crystal & symmetry & system & method & remark & result \\
\hline
CaPbMo$_2$O$_8$ & #82 & - & HSE06@PBE & - & calculated maximum bandgap in the neighbourhood of the Fermi energy 4.121 eV; calculated E$_{gap}$ (HOMO-LUMO) 4.121 eV \\
4H-silicon carbide & - & neutral carbon-on-silicon antisite (site 1 of 2), 32-atom cell & DFT-PBE & - & average outward relaxation of the first-neighbor shell around the defect -0.180 Å; maximum host-atom displacement 0.205 Å \\
ordered Sn$_{0.5}$Si$_{0.375}$Ge$_{0.125}$O$_2$ & #25 & - & HSE06@PBE & - & calculated band gap 3.52 eV \\
chalcopyrite magnesium silicon phosphide & #122 & (110) facet, 4.1 Å film & HSE06@PBE & - & electron affinity χ 4.01 eV \\
ordered Al$_{0.5}$Ga$_{0.5}$Cl$_3$ & #5 & 2D sheet, 2 layers & PBE0@PBE & - & electron affinity χ 3.22 eV \\
K$_5$Ca$_2$Bi$_3$ & #139 & (100) facet, 11.3 Å film & PET-OMAD-S (machine-learned potential) & - & surface energy γ 0.31 J/m^2 \\
AlB3N4 & - & sheet & HSEsol & - & electron affinity χ 1.27 eV \\
AlVC$_2$ & #156 & (11$\bar{2}$0) facet, 6.8 Å film & DFT-PBE & - & surface energy γ 1.88 J/m^2 \\
SrSnP & #129 & neutral missing strontium atom, 24-atom cell & DFT-r2SCAN & doubtful: the average over energy may be far from the value at the Fermi level itself, and can even change the other way & electronic DOS in a window of about ±0.4 eV centered on the Fermi energy 0.289 states/eV per atom \\
WMo$_2$Si$_6$ & #21 & - & PET-MAD-S 1.6 (machine-learned potential) & - & mean atomic volume 13.3 A^3/atom \\
ordered Sc$_{0.8}$In$_{0.2}$N & #166 & neutral nitrogen self-interstitial, 30-atom cell, from the pure elements & PET-OMat-S (machine-learned potential) & - & formation enthalpy 3.20 eV \\
L12 FeNi3 & Pm-3m & - & DFT-PBE & doubtful: it includes the strain energy of another functional's geometry & mixing enthalpy (reference states: Ni and Fe, both in space group Fm$\bar{3}$m) -156.7 meV/atom \\
TaNbC2 & R-3m & neutral C vacancy, 28-atom cell & DFT-PBE & - & average outward relaxation of the first-neighbor shell around the defect 0.102 Å; maximum host-atom displacement 0.109 Å \\
Na$_2$PdH$_4$ & #139 & - & SevenNet-0 (machine-learned potential) & - & mean atomic volume 13.5 A^3/atom \\
GeSiN$_2$O & #4 & (001) facet, 9.6 Å film & revPBE & - & electron affinity χ 3.40 eV \\
TaWS$_4$ & #8 & 2D sheet, 2 layers & DFT (LDA) & - & WF 6.00 eV \\